crystal & space group & case & functional & remark & magnetic moment [Bohr magnetons per atom] \\
\hline
PtCo$_2$Ni$_9$ & P4/mmm, No. 123 & at 4 GPa & AM05 & - & 0.77 \\
CrFe2S4 & Cm & - & vdW-DF-C09 & doubtful: the cells may be in different spin or electronic states, so their differences needn't come from the stated change & 1.10 \\
TaRhCo$_4$ & F-43m, No. 216 & - & BLYP & - & 0.88 \\
Mg$_2$Sc$_2$Co & I4/mmm, No. 139 & - & DFT-LDA & - & 0.08 \\
BaLaFeRuO6 & I-4 & - & DFT (PBEsol) & - & 0.43 \\
FeCo$_3$ & P6$_3$/mmc, No. 194 & - & DFT (PBEsol) & - & 1.78 \\
Mg$_2$In$_3$MnS$_8$ & R-3m, No. 166 & - & HLE17 & - & 0.29 \\
UBi$_2$ (uranium dibismuthide) & Pnma, No. 62 & - & HSE12s & - & 0.69 \\